When interstitial O near the interface of amorphous SiO2 on amorphous InGaZnO4 (1.8 Å into the amorphous SiO2 from interface 1, bonded to 2 Si at charge +2, bonded to 2 Si at charge -2) is calculated with HSE06 (remark: one site in one model; a metastable level; this method missed its lab check), the (0/-1) charge transition level above the VBM of amorphous InGaZnO$_4$ is 2.25 eV, the (0/-1) charge transition level below the CBM of amorphous InGaZnO$_4$ is 0.37 eV, the (0/-1) charge transition level above the VBM of amorphous SiO$_2$ is 2.76 eV, the (0/-1) charge transition level below the CBM of amorphous SiO$_2$ is 4.72 eV, the (-1/-2) charge transition level above the VBM of amorphous InGaZnO$_4$ is 2.19 eV and the (-1/-2) charge transition level below the CBM of amorphous InGaZnO$_4$ is 0.44 eV.